otherwise hydrogen-terminated Si(110) surface, band of the symmetric Si-H stretch of SiH3 bonded to Ge (2 modes per cell) at the reacting site after the step Si2H6(g) → SiH3* + SiH3* (at two bonded surface atoms (bare Ge and bare Ge)), supercell cross-section 1.3 nm² by r2SCAN+rVV10 (remark: the product may have lower forms) -> ⟨d⟩ of the stretching bonds 1.486 Å, bond-projected interatomic force constant in Cartesian coordinates 16.5 eV/Å²